crystal; case; method; remark; lg(k_des/s⁻¹) at T = 200 °C; lg(k_des/s⁻¹) at T = 300 °C; lg(k_des/s⁻¹) at T = 400 °C
Ru(Me-amd)2(CO)2 adsorbed on Al/Ru-terminated RuAl(110); Me-amd: N,N'-dimethylacetamidinate; detailed balance with unit sticking on rev-vdW-DF2; "this method missed its lab check on binding energies; some starts fell apart, so it may be short-lived"; -20.0; -12.0; -6.5
AlH3 adsorbed on Al/Cu-terminated θ-CuAl2(101); -; detailed balance with unit sticking on RPBE//rev-vdW-DF2; the same calculation in rev-vdW-DF2 missed its lab check on binding energies; 4.6; 6.7; 8.0